Simulation summary

Fe5Se4 (I4/m); HSE06; calculated energy gap 0.00 eV